DFT results

Within r2SCAN+rVV10, La₂BiO₂(101) [I4/mmm]/HfO₂(111) [Fm-3m] (remark: this method failed a lab check: work of separation) is found to have a work of separation W_sep of 1.03 J m⁻².
Within r2SCAN+rVV10, Si₂N₂O(100) [Cmc2₁]/KInTe₂(211) [I4/mcm] is found to have a work of separation W_sep of 1.02 J m⁻², a shortest nearest-neighbor distance across the interface of 2.10 Å and an interface dipole Δ of 1.71 eV.
TiO₂(112) [I4₁/amd]/Lu₂WO₆(100) [P2/c] was studied in r2SCAN+rVV10, where its work of separation W_sep equals 1.41 J m⁻², its shortest nearest-neighbor distance across the interface equals 1.95 Å and its interface dipole Δ equals 1.26 eV.
Within r2SCAN+rVV10, I41/amd YSi2(001) on I4/mmm Hf3Te2(001) is found to have a work of separation W_sep of 0.395 J m⁻², a shortest nearest-neighbor distance across the interface of 3.06 Å and a V_CPD of 0.462 eV.
AlP(110) [F-43m]/Sn₂S₃(101) [Pnma] was studied in r2SCAN+rVV10, where its work of separation W_sep equals 0.275 J m⁻², its shortest nearest-neighbor distance across the interface equals 2.83 Å and its interface dipole Δ equals 0.660 eV.
Within r2SCAN+rVV10, I41/a CaWO4(001) on Pnma Sb2S3(100) is found to have a work of separation W_sep of 0.263 J m⁻², a shortest nearest-neighbor distance across the interface of 2.70 Å and an interface dipole Δ of 0.206 eV.
Within r2SCAN+rVV10, HoS(100) [Fm-3m]/GaAs(100) [F-43m], fit 2 (remark: this method failed a lab check: work of separation) is found to have a work of separation W_sep of 1.34 J m⁻².
a Ta(110) coating on polar orthorhombic hafnia-type HfO₂(100) was studied in r2SCAN+rVV10 (remark: this method failed a lab check: a work of adhesion's change between two substrates), where its work of separation W_sep equals 2.56 J m⁻², its work of adhesion (capped at twice the metal surface energy) equals 2.56 J m⁻² and its angle of contact equals 95.9 °.
LaAsTe(100) [Pnma]/MgTiO₃(0001) [R-3], fit 2 was studied in r2SCAN+rVV10, where its work of separation W_sep equals 1.38 J m⁻², its shortest nearest-neighbor distance across the interface equals 2.42 Å and its interface dipole Δ equals -0.0454 eV.
Within r2SCAN+rVV10, P63/mmc Cr2AlC(0001) on P42/mnm MoO2(101) is found to have a work of separation W_sep of 4.24 J m⁻² and a shortest nearest-neighbor distance across the interface of 1.86 Å.
NiTe₂(0001) [P-3m1]/SrGa₂Te₄(110) [Cccm], fit 2 was studied in r2SCAN+rVV10 (remark: this method failed a lab check: work of separation), where its work of separation W_sep equals 0.349 J m⁻².
Within r2SCAN+rVV10, P-4m2 AlInAs2(100) [zincblende (110)] on Pn-3m Cu2O(110) is found to have a work of separation W_sep of 1.66 J m⁻², a shortest nearest-neighbor distance across the interface of 1.75 Å and an interface dipole Δ of 0.652 eV.
Pnma SrY2O4(100) on P63/mmc MoSe2(0001) was studied in r2SCAN+rVV10, where its work of separation W_sep equals 0.401 J m⁻², its shortest nearest-neighbor distance across the interface equals 3.25 Å and its interface dipole Δ equals -0.414 eV.
KMgF₃(110) [Pm-3m]/CuInSe₂(110) [I-42d] was studied in r2SCAN+rVV10, where its work of separation W_sep equals 0.740 J m⁻², its shortest nearest-neighbor distance across the interface equals 2.23 Å and its interface dipole Δ equals -0.668 eV.
Pm-3m Ca3BiN(110) on Fd-3m Ge(110) was studied in r2SCAN+rVV10, where its work of separation W_sep equals 1.40 J m⁻², its shortest nearest-neighbor distance across the interface equals 1.91 Å and its interface dipole Δ equals -2.86 eV.
Pt(001) on MgO(110) (rock salt structure) was studied in r2SCAN+rVV10 (remark: this method failed a lab check: a work of adhesion's change between two substrates), where its work of separation W_sep equals 2.05 J m⁻², its work of adhesion (capped at twice the metal surface energy) equals 2.05 J m⁻² and its angle of contact equals 100 °. Experimentally, Pt on MgO has a work of adhesion of 1.51 J/m² ((100) face, solid metal particles, ultrahigh vacuum, GISAXS particle shape).